r2SCAN meta-GGA predicts that monoclinic Mg6Cd3Tl (P21/m) has a net moment of 0.0 μB per atom.
r2SCAN meta-GGA predicts that a (02-21)-oriented 12R-Ba4ZrRu3O12 surface (remark: may be polar) has a surface energy of 1.2 J/m².
G0W0 with the Bethe-Salpeter equation (from r2SCAN) gives monoclinic BiTeO4 (Cc) (remark: estimated for the indirect exciton, with the direct one at 3.89 eV) a theoretical optical gap by G0W0 and the Bethe-Salpeter equation of 3.81 eV.
Ziman's formula (on r2SCAN's electron-phonon coupling, with PBEsol's spin-orbit correction) gives rhombohedral K2PtAg3 (R-3m) a rise of the phonon-limited resistivity with temperature at 300 K in r2SCAN, with any correction for spin-orbit coupling of 0.342 % per K.
HSE06 hybrid DFT gives olivine-type LiScSiO4 a theoretical band gap of 6.7 eV.
r2SCAN meta-GGA predicts that rhombohedral Pr2Co15Al2 (R-3m) has a density of 8.02 g/cm³, an energy above competing phases of 61 meV/atom and a states at Fermi level of 0.67 per eV per atom.
HSE06 hybrid DFT gives Ca3WO6 (R-3) a theoretical least direct gap of 4.90 eV.
r2SCAN+rVV10 gives rock-salt CaTe (Fm-3m) a bulk modulus of 42 GPa. Experimentally, it has a bulk modulus of 42 GPa (rock-salt).
r2SCAN+U with independent particles and HSE06's gap, where absorption reaches 1 per μm gives Ti2V4O9 (P-3c1) (gap: HSE06, wavelength: 540, thickness: 500) a photon energy at which absorption reaches 1 per μm of 1.64 eV.
r2SCAN+U gives K2MoF5 (C2/c) a theoretical least direct gap of 4.15 eV.
r2SCAN+rVV10 gives a (1 0 0)-oriented monoclinic Ba2Si3O8 surface (P21/c) a surface energy of 0.9 J/m².
r2SCAN with independent particles and HSE06's gap, where absorption reaches 1 per μm gives rhombohedral LaGaO3 (R-3c) (remark: by direct transitions alone, 0.19 eV above the indirect gap) a photon energy at which absorption reaches 1 per μm of 5.66 eV.
r2SCAN meta-GGA predicts that rock-salt SrTe has an energy of formation of -2.0 eV per atom.
r2SCAN+rVV10 gives Ta3S4 (P63/m) a net moment of 0.0 μB per atom.
perturbation theory (r2SCAN) gives triclinic Cu2ZnSiSe3S (P1) (temperature: 900, bands: hse06, carriers: holes, doping: 19) an electronic permittivity, as AMSET was given it of 7.9.
r2SCAN meta-GGA predicts that Nb2Zn3Al (P63/mmc) (spin-orbit: if heavy) has a phonon-limited resistivity at 300 K along the best direction in r2SCAN, with any correction for spin-orbit coupling of 13.98 μΩ cm, a ratio of the highest to the lowest resistivity by direction in r2SCAN, with any correction for spin-orbit coupling of 2.58, a phonon-limited resistivity at 77 K by Ziman's formula in r2SCAN, with any correction for spin-orbit coupling of 2.81 μΩ cm, a rise of the phonon-limited resistivity with temperature at 300 K in r2SCAN, with any correction for spin-orbit coupling of 0.380 % per K, a Drude lifetime of the electrons at 300 K in r2SCAN, with any correction for spin-orbit coupling of 18.3 fs and a plasma energy in r2SCAN, with any correction for spin-orbit coupling of 3.36 eV.
r2SCAN meta-GGA gives orthorhombic Hf2GaSi (Amm2) a shear modulus of 89 GPa and a Young's modulus of 223 GPa.
r2SCAN meta-GGA predicts that orthorhombic MoFeSi (Pnma) has a width of the hyperbolic range of photon energy of 0.00 eV, a chroma C* of 3, a lightness L* of 77.6, a redness a* of 1, a yellowness b* of 3 and a least plasma energy over polarisations of 1.29 eV.
r2SCAN meta-GGA predicts that a (1 1 1)-oriented orthorhombic MnIrSi surface (Pnma) has a work function of 4.5 eV.
r2SCAN meta-GGA gives orthorhombic Ca(N3)2 (Fddd) an electronic permittivity by r2SCAN of 3.01.
HSE06, on the structure from r2SCAN+rVV10 predicts that monoclinic Ga2Se5 (C2/m) has an electronic permittivity in HSE06 of 8.79.
strained cells' stresses (r2SCAN+rVV10) predicts that In7GaP8 (F-43m) has a longitudinal modulus, as AMSET was given it of 120 GPa.
r2SCAN meta-GGA gives rhombohedral La2Ni3Rh (R-3m) a theoretical band gap of 0.0 eV.
PBEsol against the same mixture relaxed again predicts that tetragonal Mg4Ni (I4/m) (compare: mixture) has an energy in PBEsol above the mixture of its competing phases of 31 meV per atom.